Computed values

Br at the Σ3 (111)[1-10] symmetric tilt grain boundary in fcc Cu, one solute atom per 0.66 nm² by RPBE (remark: the same calculation in r2SCAN missed its lab check) => energy change on moving the solute from a substitutional site in bulk Cu to the most stable segregation site 0.02 eV
interfacial Pd in the Cu(111)/two-layer graphene coincidence supercell, 1 solute atom/0.66 nm², supercell matching 12:13 surface cells, rotation θ = 16.1°, ε(graphene) = -1.5%, -1.5% by r2SCAN+rVV10 (remark: not checked against measurements; an idealized interface, with no sites tried inside the graphene) => energy change on moving the solute from a substitutional site in bulk Cu to the most stable segregation site -0.23 eV
Au at the coincidence interface of Cu(111) with N-terminated WC-type TaN(0001), substituting for Cu 2.9 Å from the interface plane, one solute atom per 0.66 nm², matched at 4:3 surface cells, rotated by 30°, TaN strained by -0.6% and -0.6% by r2SCAN (remark: not checked against measurements; an idealized interface, with no sites tried inside the TaN) => E_seg vs. substitutional solute in bulk Cu (E_seg < 0: segregation favored) 0.07 eV
Ru at the coincidence interface of Cu(111) with O-terminated α-Al2O3(0001), one solute atom per 0.72 nm², matched at 13:4 surface cells, rotated by 13.9°, Al2O3 strained by -4.2% and -4.2% by r2SCAN (remark: not checked against measurements; an idealized interface, with no sites tried inside the Al2O3; the host has moments that may be an artifact) => energy change on moving the solute from a substitutional site in bulk Cu to the most stable segregation site -0.94 eV
Rh at the Cu(111)/TiN(111) coincidence interface with N-terminated TiN, A = 0.66 nm² per solute, coincidence lattice of 4:3 surface meshes, azimuthal rotation 30°, TiN strained by -2.4% and -2.4% by r2SCAN (remark: not checked against measurements; an idealized interface, with no sites tried inside the TiN) => energy change on moving the solute from a substitutional site in bulk Cu to the most stable segregation site 0.02 eV
interfacial Co at coincident Cu(111)/w-AlN(0001) (Al-terminated), A = 0.72 nm² per solute, coincidence lattice of 13:9 surface meshes, azimuthal rotation 13.9°, AlN strained by -2.2% and -2.2% by PBEsol (remark: not checked against measurements; an idealized interface, with no sites tried inside the AlN) => energy change on moving the solute from a substitutional site in bulk Cu to the most stable segregation site -0.08 eV